Computed values

- Ga2AlN2Sb (I-4m2): PET-MAD-S 1.6 (machine-learned potential) formation energy -0.44 eV/atom
- AlGaN2 (P3m1): SCAN volume 10.9 Å³/atom